First-principles data

## the reaction Hf(N(CH3)2)3(NH3)(Cp)* → Hf(N(CH3)2)2(NH3)(Cp)* + N(CH3)2* on Hf/N-terminated HfN(100)
rev-vdW-DF2 results
length of the breaking Hf-N bond in the transition state: 3.86 Å
imaginary frequency of the transition state (magnitude, rigid slab): 131 1/cm
transition-state net Bader charge of the adsorbate: -1.18 e
ZPE(TS) − ZPE(reactant state): -0.16 eV